Calculated properties

crystal & case & theory & remark & result \\
\hline
COOH(a) → CO(a) + OH(a) at the Al-terminated NiAl(100) surface & - & optB88-vdW//rev-vdW-DF2 & not checked against measurements & reaction energy at infinite separation of the adsorbed species -1.42 eV \\
silanol-terminated SiO2(101) in the α-cristobalite structure, αOH = 4.9 OH/nm² (single silanols only) & reaction O-InMe2* → O-In(CH2)* + CH4 (hydrogen transfer between ligands; following O-H* + InMe3 → O-InMe2* + CH4; the grafted In is bonded to one O and one OH of the surface), 1.63 nm² supercell & r2SCAN+rVV10 & not checked against measurements; other bonds change too & net reaction energy to the desorbed, separated products -0.05 eV \\
the reaction CCHCHCHCC* → CCHCHCHC* + C* on Pt(111) & - & optB88-vdW//rev-vdW-DF2 & not checked against measurements & reaction energy at infinite separation of the adsorbed species -0.35 eV \\
hydroxylated MgO (111) at a bridging-OH coverage of 13.1 per square nanometre & etch step *Mg + *OH + HCl(g) + H2O(g) → *Mg-Cl + H2O(g) + H2O(g) (HCl turning OH into H2O, with H2O as the proton's relay), cell area 0.91 nm² & rev-vdW-DF2//r2SCAN+rVV10 & not checked against measurements & reaction energy from separated reactants to separated products -0.34 eV; reaction energy from separated reactants to adsorbed products -0.98 eV; E(both gaseous products desorbed) − E(both adsorbed) 0.64 eV \\
amorphous La2Hf2O7 & reaction Hf-O + NH3 → Hf-NH2 + H-O of one molecule with one Hf-O bond, at one 2.03 Å bond picked for a low transition state, with the attacked Hf bonded to 6 O, and the leaving O to 1 Hf and 3 La at angles of 87°, 95° and 96° to the bond & r2SCAN on r2SCAN+rVV10 geometries & the same calculation in r2SCAN+rVV10 missed its lab check on reaction energies; a learned potential made the glass; other bonds change too; the search is unsure in glasses with a metal; the attacked bond doesn't fully break & energy change on reaction, starting from the free gas and the gas-free glass (negative when favoured) 0.66 eV \\
non-crystalline ZnSnO3 & reaction Sn-O + H2O → Sn-OH + H-O of one molecule with one Sn-O bond, average of 2 typical bonds & r2SCAN on r2SCAN+rVV10 geometries & the same calculation in r2SCAN+rVV10 missed its lab check on reaction energies; a learned potential made the glass; the search is unsure in glasses with a metal; many such bonds gave no path; at some sites the attacked bond doesn't fully break & energy change on reaction, starting from the free gas and the gas-free glass (negative when favoured) 1.15 eV \\
the reaction N(CH3)2* → CH3NCH2* + H* on Al-terminated D023-ZrAl3(110) & - & rev-vdW-DF2 & not checked against measurements & reaction energy at infinite separation of the adsorbed species 0.98 eV \\
hydroxylated monoclinic HfO2(-111) surface bearing 2.3 terminal OH, 2.3 bridging OH and 2.3 H2O per nm² & reaction O-H* + SiCl4 → O-SiCl3* + HCl (first ligand exchange), cell area 1.31 nm² & rev-vdW-DF2//r2SCAN+rVV10 & not checked against measurements; other bonds change too & reaction energy from separated reactants to separated products -0.17 eV \\
the reaction Sc(Me-amd)Cp2* → Sc(Me-amd)(Cp)* + (Cp)* on Al/Sc-terminated Al3Sc(111) & Me-amd: N,N'-dimethylacetamidinate & r2SCAN+rVV10//rev-vdW-DF2 & this method puts whole depositions too far uphill & reaction energy at infinite separation of the adsorbed species -1.12 eV \\
the reaction Ta(CH3)(NH3)Cl2* → Ta(CH3)Cl2* + NH3* on N-terminated ε-TaN(10-11) & - & optB88-vdW//rev-vdW-DF2 & this method puts whole depositions too far uphill & reaction energy at infinite separation of the adsorbed species -0.59 eV \\
bond scission in adsorbed SiI3CH2CHCH2 yielding SiI2CH2CHCH2* + I* on the Ni/Si termination of NiSi(010) (Miller indices for b < a < c) & - & r2SCAN+rVV10//rev-vdW-DF2 & not checked against measurements & reaction energy at infinite separation of the adsorbed species -1.87 eV \\
CH3C + O → CH2C + OH reaction with all species adsorbed on Rh(100) & - & rev-vdW-DF2 & not checked against measurements & reaction energy at infinite separation of the adsorbed species 0.11 eV \\
reaction Al(hfac)* → Al* + hfac* on Al-terminated θ-CuAl2(001) precovered with 8.2 F per nm² & 1.83 nm² cell, hfac: hexafluoroacetylacetonate & rev-vdW-DF2 & this method puts whole depositions too far uphill; the surface itself rearranges; the layer rearranges into a lower form than its reference; an adsorbed state may be short-lived; may include a further rebuilding of the surface & reaction energy at infinite separation of the adsorbed species -0.02 eV \\
reaction Cu(hfac)(vtms)* → Cu(CF3C(O)CC(CF3)O)(vtms)* + H* on Al/Cu-terminated η2-CuAl(001) (axes b < c < a) & hfac: hexafluoroacetylacetonate, vtms: vinyltrimethylsilane, SiC5H12 & rev-vdW-DF2 & this method puts whole depositions too far uphill & reaction energy at infinite separation of the adsorbed species 1.06 eV \\
the reaction Hf(N(CH3)2)(NH3)(Cp)* → Hf(NH3)(Cp)* + N(CH3)2* on Hf/N-terminated HfN(100) & - & r2SCAN+rVV10//rev-vdW-DF2 & this method puts whole depositions too far uphill & reaction energy at infinite separation of the adsorbed species 0.60 eV \\
amorphous Si3N4 with 4.3 NH2 and 4.3 NH per nm² & etch step (*N)2(*NH)SiF + HF(g) → (*N)(*NH)SiF2 + *NH (HF breaking the Si-N back bond (to *N), with a neighbouring group of the surface as the proton's relay), at the Si that starts bonded to F at 1.61, N at 1.70, N at 1.78 and N at 1.82 Å, whose 1.82 Å bond breaks, 1.16 nm² cell & HSE06-D3(BJ)//r2SCAN+rVV10 & not checked against measurements; its edge-sharing tetrahedra may be unusually reactive; one patch of a glass that a learned potential made; one site of one small amorphous model; the surface is metastable, as it has a lower form & energy of the product state with respect to the non-interacting reactants -2.06 eV \\
reaction AlH* → Al* + H* on the Al/Ru-terminated RuAl(110) surface & - & r2SCAN+rVV10//rev-vdW-DF2 & this method puts whole depositions too far uphill; the slab's lower magnetic state isn't used & reaction energy at infinite separation of the adsorbed species -0.27 eV \\
reaction IrCp(CO)2* + O* → Ir(cyclo[CCHCHCHCH])(CO)2* + OH* on Ir(100) & - & optB88-vdW//rev-vdW-DF2 & this method puts whole depositions too far uphill; an adsorbate's ring lies on the surface, and has nearly left its metal & reaction energy at infinite separation of the adsorbed species -0.59 eV \\
surface reaction NH3_ads → NH2_ads + H_ads on Ru(0001) with 9.8 × 10¹⁴ cm⁻² of preadsorbed CO & supercell area of 1.02 nm² & r2SCAN+rVV10//rev-vdW-DF2 & not checked against measurements & reaction energy at infinite separation of the adsorbed species 0.46 eV \\
otherwise bare InSb(110) & reaction Cl* + H* → HCl(g) (recombinative desorption) at two top atoms that face each other across a trough (In-Cl and Sb-H), 1.80 nm² supercell & ωB97M-V//r2SCAN+rVV10 & not checked against measurements & net reaction energy to the desorbed, separated products 0.80 eV; reaction energy ΔE before by-product desorption, products adsorbed 0.39 eV; product desorption energy 0.41 eV \\
the reaction SiBrCl* → SiCl* + Br* on Mo/Si-terminated tetragonal MoSi2(110) & - & rev-vdW-DF2 & not checked against measurements & reaction energy at infinite separation of the adsorbed species -0.32 eV \\
F-terminated Ge(110) with one F per top-layer Ge atom & etch step (*Ge)(*GeF)GeF2 + Br(g) → (*Ge)GeBrF2 + *GeF• (Br• breaking the Ge-Ge chain bond; once the site has reacted with 1 F2), 1.36 nm² supercell & r2SCAN+rVV10 & not checked against measurements; without the halogen atom's spin-orbit coupling & reaction energy ΔEr from the isolated reactants to the product -1.53 eV \\
reaction SiCH3* → CH3* + Si* on Ni-terminated δ-Ni2Si(100) (axes b < a < c) precovered with 13.4 Si per nm² & supercell area of 1.05 nm² & optB88-vdW//rev-vdW-DF2 & not checked against measurements; the surface itself rearranges & reaction energy at infinite separation of the adsorbed species -0.40 eV \\
bond scission in adsorbed CHC yielding C2* + H* on the Si/Ti-terminated (131) plane of the C54 polymorph of TiSi2 (Miller indices for a < b < c) & - & RPBE//rev-vdW-DF2 & not checked against measurements & reaction energy at infinite separation of the adsorbed species 0.21 eV \\
SiH2I2* ⟶ SiH2I* + I* on a 5.1 nm⁻² F-precovered, Si-terminated PtSi(011) surface (b < a < c) & supercell area of 1.58 nm² & rev-vdW-DF2 & not checked against measurements; it may split as it lands & reaction energy at infinite separation of the adsorbed species -0.05 eV \\
reaction CH3* → CH2* + H* on Si-terminated Mo3Si(110) precovered with 7.4 CH3 per nm² & supercell area of 1.35 nm² & r2SCAN+rVV10//rev-vdW-DF2 & not checked against measurements; the layer rearranges into a lower form than its reference; the layer has a lower arrangement that the search missed & reaction energy at infinite separation of the adsorbed species 0.40 eV \\
Si(100)-(2×1) passivated with one F per dimer atom (two per dimer) & etch step (*Si)2(*SiF)GeF + F(g) → (*Si)(*SiF)GeF2 + *Si• (F• breaking the Ge-Si back bond, from the Ge side; Ge in place of the reacting Si atom), 1.18 nm² supercell & r2SCAN+rVV10 & not checked against measurements; its electronic state is in doubt & reaction energy ΔEr from the isolated reactants to the product -2.95 eV \\
reaction Co(acac)3* → Co(CH3C(O)CC(CH3)O)(acac)2* + H* on Co/Si-terminated CoSi2(110) & acac: acetylacetonate & rev-vdW-DF2 & this method puts whole depositions too far uphill & reaction energy at infinite separation of the adsorbed species -1.05 eV \\
surface reaction CH2OH* → HCHO* + H* over ZrSi2(021), Si-terminated, axes c < a < b & - & optB88-vdW//rev-vdW-DF2 & not checked against measurements & reaction energy at infinite separation of the adsorbed species -0.46 eV \\
non-crystalline As2Se3 & reaction As-As + HCl → As-Cl + H-As of one molecule with one As-As bond, typical homopolar bond of 2.52 Å, target As with 2 Se and 1 As neighbours, departing As with 2 Se and 1 As making 93° and 106° with the bond & PBE0-D3(BJ) on r2SCAN+rVV10 geometries & the same calculation in r2SCAN+rVV10 missed its lab check on reaction energies; a learned potential made the glass & energy change on reaction, starting from the free gas and the gas-free glass (negative when favoured) 0.11 eV \\
otherwise clean GaAs(110) & reaction AsH3(g) + CH3* → AsH2* + CH4(g) (exchange with a surface group; the molecule's H atom bonds to the surface group's C atom, and the rest of the molecule stays on the surface) at a surface Ga atom, a neighbouring As bears H, 1.35 nm² cell & rev-vdW-DF2//r2SCAN+rVV10 & not checked against measurements & reaction energy from separated reactants to separated products -0.90 eV; reaction energy from separated reactants to adsorbed products, before desorption -1.07 eV; product desorption energy 0.17 eV \\
Si40C44H60 model of a-SiC:H at 42 at% H & reaction Si-C + HCl → Si-Cl + H-C of one molecule with one Si-C bond, for one 1.9 Å bond chosen for a low-energy transition state, attacked Si bonded to 4 C, leaving C bonded to 4 Si at 84°, 104° and 136° to that bond & r2SCAN on r2SCAN+rVV10 geometries & the same calculation in r2SCAN+rVV10 missed its lab check on reaction energies; the glass is a bond-switching model & energy change on reaction, starting from the free gas and the gas-free glass (negative when favoured) 0.28 eV \\